At the DFT-r2SCAN level, rhombohedral BaTiO3 shows a crystal density of 5.94 g/cm^3, an E_compound − E_competing phases of -41 meV/atom and an E_coh per atom of 6.46 eV atom⁻¹. In the lab, BaTiO3 (phase not stated) shows a density of 5.9 g/cm³ (described as isotropic).
At the DFT-r2SCAN level, Zn2Mn3Cr4SbSe3S5 (P31m, trigonal) shows a theoretical electronic band gap of 0.00 eV.
At the r2SCAN+rVV10 with HSE06 band edges level, Nb(110)/tetragonal zirconia-structured ZrO2(001) shows a ΦBn of 1.14 eV.
According to r2SCAN+rVV10, bilayer Ga2Te5 (remark: this method failed a lab check: work of separation) has a W_sep of 0.282 J m-2.
At the r2SCAN+rVV10 with HSE06 band edges level, a TiN(100) contact to K3Sb(10-11) (remark: this method failed a lab check: a barrier's change between two metals on one substrate) shows a ΦBn of -0.0411 eV and a ΦBp of 0.910 eV.
According to r2SCAN+rVV10, hexagonal GaN(10-10) on top of AlF3(01-12) has an ideal work of separation of 0.990 J m-2, a minimum atom–atom distance between film and substrate of 1.89 angstrom and an interfacial dipole shift of -1.80 eV.
According to r2SCAN+rVV10 with HSE06 band edges, ZnSiN2(010) on MgSiN2(010) has a valence-band edge of ZnSiN2 above that of MgSiN2 of 0.233 eV and a conduction-band edge of ZnSiN2 above that of MgSiN2 of -0.476 eV.
At the r2SCAN+rVV10 level, NiCl2(0001) on top of NiPS3(001) shows an ideal work of separation of 0.282 J m-2, a minimum atom–atom distance between film and substrate of 3.69 angstrom and an interfacial dipole shift of -0.0507 eV.